DFT results

When the point defect V_{Ba}^0 in cubic Ba3Bi4O12 (barium bismuth oxide) (space group No. 204) (38-atom cell, μi = μi(pure element)) is calculated with SevenNet-l3i5 (machine-learned potential), the energy of formation is 8.03 eV.
We ran SG4 on a neutral Y vacancy in CaY6Se8 (space group Fm-3m) (60-atom cell, from the pure elements) (remark: doubtful: it includes the strain energy of another functional's geometry) and found that its energy of formation is 1.57 eV.